Simulation summary

LaUSe4 (space group C2/m) was studied in r²SCAN+rVV10, where its m*_DOS,h equals 5.2 mₑ, its effective DOS N_v (T = 300 K) equals 3e+20 cm^-3 and its separation of the two highest valence bands in the VBM spin channel equals 0.02 eV. PuSnCl5 (space group P21/m) was studied in r²SCAN+rVV10, where its m*_DOS,h equals 11 mₑ, its effective DOS N_v (T = 300 K) equals 8.9e+20 cm^-3, its separation of the two highest valence bands in the VBM spin channel equals 0.00 eV and its energy spacing ΔE between the α- and β-spin valence-band tops equals 1.06 eV. Within r²SCAN+rVV10, ScYS₂Br₂ (space group Pmm2) is found to have a m*_DOS,h of 1.5 mₑ, an effective DOS N_v (T = 300 K) of 4.7e+19 cm^-3 and a ΔE(VB1–VB2) of 0.00 eV. MoO₅Te (space group P2₁/c) was studied in r²SCAN+rVV10, where its m*_DOS,h equals 3.1 mₑ, its effective DOS N_v (T = 300 K) equals 1.4e+20 cm^-3 and its ΔE(VB1–VB2) equals 0.05 eV. TaTlOI₄ (space group C2) was studied in r²SCAN+rVV10, where its m*_DOS,h equals 1.8 mₑ, its effective DOS N_v (T = 300 K) equals 6.1e+19 cm^-3 and its ΔE(VB1–VB2) equals 0.05 eV. Au₂NiF₈ (space group C2) was studied in r²SCAN+U+rVV10, where its m*_DOS,h equals 14 mₑ, its effective DOS N_v (T = 300 K) equals 1.3e+21 cm^-3 and its separation of the two highest valence bands in the VBM spin channel equals 0.00 eV. P₂S₃ (diphosphorus trisulfide) (space group Pmn2₁) was studied in r²SCAN+rVV10, where its m*_DOS,h equals 5.7 mₑ, its effective DOS N_v (T = 300 K) equals 3.4e+20 cm^-3 and its ΔE(VB1–VB2) equals 0.00 eV. PaPmSe₄ (space group C2/m) was studied in r²SCAN+rVV10, where its m*_DOS,h equals 0.69 mₑ, its effective DOS N_v (T = 300 K) equals 1.4e+19 cm^-3 and its ΔE(VB1–VB2) equals 0.66 eV. PaDyS₄ (space group P2/m) was studied in r²SCAN+rVV10, where its m*_DOS,h equals 2.0 mₑ, its effective DOS N_v (T = 300 K) equals 6.9e+19 cm^-3 and its ΔE(VB1–VB2) equals 0.49 eV. Within r²SCAN+rVV10, GaRhSe3 (space group P21/m) is found to have a m*_DOS,h of 3.1 mₑ, an effective DOS N_v (T = 300 K) of 1.4e+20 cm^-3 and a ΔE(VB1–VB2) of 0.03 eV. GaYS₃ (space group Ama2) was studied in r²SCAN+rVV10, where its m*_DOS,h equals 2.1 mₑ, its effective DOS N_v (T = 300 K) equals 7.4e+19 cm^-3 and its ΔE(VB1–VB2) equals 0.10 eV. SnZnGe₂Cl₈ (space group P1̄) was studied in r²SCAN+rVV10, where its m*_DOS,h equals 4.1 mₑ, its effective DOS N_v (T = 300 K) equals 2.1e+20 cm^-3 and its ΔE(VB1–VB2) equals 0.29 eV. Within r²SCAN+U+rVV10, PdFeBr₅ (space group C2/c) is found to have a m*_DOS,h of 2.5 mₑ, an effective DOS N_v (T = 300 K) of 9.7e+19 cm^-3 and a separation of the two highest valence bands in the VBM spin channel of 0.01 eV. Within r²SCAN+rVV10, GeSbTe (space group Pnna) is found to have a m*_DOS,h of 3.0 mₑ, an effective DOS N_v (T = 300 K) of 1.3e+20 cm^-3 and a ΔE(VB1–VB2) of 0.00 eV. Within r²SCAN+rVV10, GdN₃O₉ (space group P2₁/c) is found to have a m*_DOS,h of 13 mₑ, an effective DOS N_v (T = 300 K) of 1.2e+21 cm^-3 and a separation of the two highest valence bands in the VBM spin channel of 0.01 eV. SnLiKSe₂ (space group C2/m) was studied in r²SCAN+rVV10, where its m*_DOS,h equals 2.4 mₑ, its effective DOS N_v (T = 300 K) equals 9.4e+19 cm^-3 and its ΔE(VB1–VB2) equals 0.39 eV. Within r²SCAN+rVV10, Sn₂InNaF₈ (space group P2/m) is found to have a m*_DOS,h of 7.5 mₑ, an effective DOS N_v (T = 300 K) of 5.2e+20 cm^-3 and a ΔE(VB1–VB2) of 0.05 eV. UAgLiTe₃ (space group Cmcm) was studied in r²SCAN+rVV10, where its m*_DOS,h equals 4.7 mₑ, its effective DOS N_v (T = 300 K) equals 2.6e+20 cm^-3 and its separation of the two highest valence bands in the VBM spin channel equals 0.00 eV. ScGdS₂I₂ (space group Pmm2) was studied in r²SCAN+rVV10, where its m*_DOS,h equals 0.90 mₑ, its effective DOS N_v (T = 300 K) equals 2.1e+19 cm^-3 and its separation of the two highest valence bands in the VBM spin channel equals 0.10 eV. Within r²SCAN+rVV10, V2O5 (space group Pnma) is found to have a m*_DOS,h of 3.1 mₑ, an effective DOS N_v (T = 300 K) of 1.4e+20 cm^-3 and a ΔE(VB1–VB2) of 0.04 eV. C₇H₇LiO₄ (space group P2₁/c) was studied in r²SCAN+rVV10, where its m*_DOS,h equals 10 mₑ, its effective DOS N_v (T = 300 K) equals 8.4e+20 cm^-3 and its ΔE(VB1–VB2) equals 0.00 eV. Within r²SCAN+rVV10, LiICl₆ (space group C2/m) is found to have a m*_DOS,h of 6.7 mₑ, an effective DOS N_v (T = 300 K) of 4.4e+20 cm^-3 and a ΔE(VB1–VB2) of 0.26 eV. Within r²SCAN+rVV10, C₄H₆DyFO₆ (space group C2/m) is found to have a m*_DOS,h of 10 mₑ, an effective DOS N_v (T = 300 K) of 8.5e+20 cm^-3 and a ΔE(VB1–VB2) of 0.01 eV. SnCaCl₆ (space group C2/m) was studied in r²SCAN+rVV10, where its m*_DOS,h equals 7.1 mₑ, its effective DOS N_v (T = 300 K) equals 4.7e+20 cm^-3 and its ΔE(VB1–VB2) equals 0.04 eV. AlBi₂Se₄Br (space group C2/m) was studied in r²SCAN+rVV10, where its m*_DOS,h equals 0.81 mₑ, its effective DOS N_v (T = 300 K) equals 1.8e+19 cm^-3 and its ΔE(VB1–VB2) equals 0.19 eV. DyPoBr (space group Pmmn) was studied in r²SCAN+rVV10, where its m*_DOS,h equals 0.76 mₑ, its effective DOS N_v (T = 300 K) equals 1.7e+19 cm^-3 and its ΔE(VB1–VB2) equals 0.71 eV. CoO₂F₂ (space group P2/c) was studied in r²SCAN+U+rVV10, where its m*_DOS,h equals 31 mₑ, its effective DOS N_v (T = 300 K) equals 4.2e+21 cm^-3 and its separation of the two highest valence bands in the VBM spin channel equals 0.00 eV. Within r²SCAN+rVV10, Pb₃B₂O₆ (space group C2/m) is found to have a m*_DOS,h of 3.1 mₑ, an effective DOS N_v (T = 300 K) of 1.4e+20 cm^-3 and a ΔE(VB1–VB2) of 0.56 eV. CoPdCl4 (space group C2/c) was studied in r²SCAN+U+rVV10, where its m*_DOS,h equals 10 mₑ, its effective DOS N_v (T = 300 K) equals 8.1e+20 cm^-3 and its separation of the two highest valence bands in the VBM spin channel equals 0.02 eV. Within r²SCAN+U+rVV10, V₆MgO₅F₁₉ (space group P1) is found to have a m*_DOS,h of 12 mₑ, an effective DOS N_v (T = 300 K) of 9.9e+20 cm^-3 and a separation of the two highest valence bands in the VBM spin channel of 0.03 eV. Within r²SCAN+rVV10, InAuTe₂ (space group P1̄) is found to have a m*_DOS,h of 1.5 mₑ, an effective DOS N_v (T = 300 K) of 4.6e+19 cm^-3 and a ΔE(VB1–VB2) of 0.19 eV. alpha-ZrNI (space group Pmmn) was studied in r²SCAN+rVV10, where its m*_DOS,h equals 0.70 mₑ, its effective DOS N_v (T = 300 K) equals 1.5e+19 cm^-3 and its ΔE(VB1–VB2) equals 0.15 eV.